First-principles data

NbTeI3 (space group P2/c) / r2SCAN+D4 / reaction energy for loss of iodine as a solid: 0.38 eV atom⁻¹
OsNbB (space group Pnma) / DFT-PBE / volume: 12.6 Å3/atom
anti-K2NiF4-type Bi2Ca4O / DFT-HSE06 / net magnetic moment μ: 0.00 μB/atom
Hf2SrBaO6 (space group Imm2) / DFT-HSE06 / calculated direct band gap: 5.54 eV